| Formula | Symmetry | Case | Functional | Specific surface energy [J m-2] |
|---|---|---|---|---|
| MgAu2ZnAl | P3m1 | (11-20) surface, 8.9 Å film | GGA-PBEsol | 0.99 |